First-principles data

When PbB2ZrO6 (R-3) is calculated with r2SCAN, the unit-cell parameter a is 5.080 Å, the unit-cell parameter c is 16.66 Å, the volumetric mass density is 5.565 g/cm^3, the average nearest-neighbor distance is 1.570 Å and the mean nearest-neighbor distance d_NN(O) is 1.374 Å. When ZnIn4N4S (R3m) (+1% biaxial strain in the (0001) plane) is calculated with PBEsol, the E_strained − E_unstrained is 2.442 meV/atom and the mean biaxial stress (tension positive) is 2.395 GPa. When Cu2AlBSe4 (I-4) is calculated with r2SCAN+SOC, the hole conductivity effective mass (directional harmonic mean) is 0.445 mₑ. We ran SOGGA on Sc2RuPt (P4/mmm) (+3% biaxial strain in the (100) plane) and found that its E_strained − E_unstrained is 27.06 meV/atom and its mean biaxial stress (tension positive) is 8.658 GPa. We ran PBEsol+DMFT on Hf2NbGa (P4/mmm) and found that its highest long-lived on-site d-electron moment in the paramagnetic (PM) phase is 0.205 μ_B, its max. instantaneous d moment is 1.737 μ_B and its quasiparticle mass enhancement 1/Z is 1.072. We ran SG4 on BaLuCuSe3 (Cmcm) and found that its Voigt–Reuss–Hill shear modulus is 29.77 GPa, its Young's modulus E in the Hill approximation is 75.33 GPa, its isotropic Poisson ratio (VRH) is 0.265, its polycrystalline longitudinal elastic wave velocity v_l is 3.635 km s⁻¹ and its polycrystalline shear wave velocity is 2.055 km s⁻¹. We ran HSE06 on bismuth tetratitanate (Bi2Ti4O11) (C2/m) (-0.5% [010] uniaxial strain) and found that its longest Ti–X distance (X = first-shell neighbor) is 2.281 Å and its average transverse strain is 0.207 %. We ran HSE06 on Hf3Ir2Cu (P4/mmm) and found that its enthalpy of formation is -0.72 eV per atom. We ran PBEsol on Mg2CoZnCu2 (C2/m) and found that its D(E) averaged from about 0.4 eV below to about 0.4 eV above E_F is 0.597 states/eV per atom, its Voigt–Reuss–Hill shear modulus is 53.44 GPa, its Young's modulus E in the Hill approximation is 137.9 GPa, its maximum zone-centre phonon frequency ω_max of the modelled cell is 324.5 1/cm, its formation energy referenced to the R-3m phases of Mg2CoZn3 and Mg2CoCu3 is -29.91 meV/atom and its isotropic Poisson ratio (VRH) is 0.291. When RbCuSe (P-6m2) is calculated with vdW-DF, the lowest zone-center optical phonon frequency (negative if imaginary) is 78.18 1/cm. When Co2SbAsS2 (P2_1) is calculated with PET-OMat-S+D3(BJ) (machine-learned potential), the bulk elastic modulus is 139 GPa. We ran r2SCAN0 on Cd3Zn3SeTe5 (P3m1) (at p = 1.5 GPa) and found that its mean atomic volume is 29.7 A^3/atom. We ran r2SCAN+SOC on BeHg7SSe7 (P3m1) and found that its mean atomic volume is 27.3 A^3/atom. We ran HSE06 on Cd4PbS4Se (R3m) (keeping the Cd4HgS4Se lattice) and found that its lowest zone-center optical phonon frequency (negative if imaginary) is -26.74 1/cm. We ran optPBE-vdW on CuAsTe (P-3m1) and found that its mean atomic volume is 26.3 A^3/atom. When SrInAlTe4 (P4/nbm) is calculated with PBEsol, the enthalpy of formation is -0.77 eV per atom. When InBSb2 (P-4m2) (+1.6% [001] uniaxial strain, lateral dimensions fixed) is calculated with r2SCAN, the D(E) averaged from about 0.2 eV below to about 0.2 eV above E_F is 0.088 states/eV per atom, the E_strained − E_unstrained is 2.407 meV/atom and the σ (uniaxial, tension positive) is 1.802 GPa. We ran PBEsol on Cd4SSe3 (Pm) ((001)-plane biaxial strain: -1.6%) and found that its E_strained − E_unstrained is 3.104 meV/atom and its mean biaxial stress (tension positive) is -1.137 GPa. We ran CAM-B3LYP on Sc4GaN5 (R-3m) and found that its calculated band gap is 4.22 eV. When indium bismuthide (InBi) (P4/nmm) ((001)-plane biaxial strain: +0.8%) is calculated with r2SCAN-L, the average v_F is 6.087 10⁵ m/s, the E_strained − E_unstrained is 1.345 meV/atom and the mean biaxial stress (tension positive) is 0.296 GPa. We ran SevenNet-l3i5 (machine-learned potential) on Cu2PS4 (I-42m) ((001)-plane biaxial strain: +2.4%) (remark: without LO-TO splitting) and found that its highest optical phonon frequency at Γ is 468 1/cm. When BaSr2BPO3 (P6_3mc) is calculated with PBEsol, the enthalpy of formation is -2.37 eV per atom. When V4Co4SiGe3 (P-43m) (at 8 GPa) is calculated with r2SCAN, the mean atomic volume is 13.0 A^3/atom. We ran HSE06 on K2PbI4 (C2/m) (keeping the Rb2PbI4 lattice) (remark: without LO-TO splitting) and found that its highest optical phonon frequency at Γ is 99 1/cm. We ran WC on SrBeSbH (P3m1) (remark: doubtful: it includes the strain energy of another functional's geometry) and found that its enthalpy of formation is -0.64 eV per atom. When BiSbSTeSe (Cm) ((100)-plane biaxial strain: -1%) is calculated with B1WC, the calculated direct band gap is 0.740 eV. When In4PAs3 (C2/m) is calculated with HSE06, the calculated band gap is 0.00 eV. We ran PBEsol on MgCd6SeTe6 (R3m) and found that its mean atomic volume is 33.0 A^3/atom. We ran PBEsol on CaLaPS (R3m) and found that its mean atomic volume is 25.0 A^3/atom. We ran MS1 on InSbSe3 (Cmc21) (remark: doubtful: it includes the strain energy of another functional's geometry) and found that its enthalpy of formation is -0.35 eV per atom. When boron nitride (BN) (F-43m) is calculated with DD-RSH-CAM, the calculated band gap is 6.68 eV. As measured, it has a band gap of 6.4 eV (zincblende, 300 K). When Y2Rh3Ge (R-3m) is calculated with MACE-MPA-0 (machine-learned potential), the mean atomic volume is 18.2 A^3/atom.